Calculated properties

formula  system  method  W-N Wiberg bond order (bond to the leaving group)  intrinsic atomic orbital charge on the central W [e]  intrinsic atomic orbital charge on the leaving N [e]  W-F Wiberg bond order (new bond)
the intermediate in the aqueous cleavage of the W-N bond of WO2(OH)-NHWO2OH (a cluster model of the oxidised surface of a nitride of W) by HF with H3O⁺  3 further explicit waters, etchant at 1 mol/L, its parts already together, a path on which the metal first binds the new group; at this point: with the bond whole and a new group other than water on the metal  ωB97M-V/SMD//B3LYP-D4  0.51  2.09  -0.93  0.63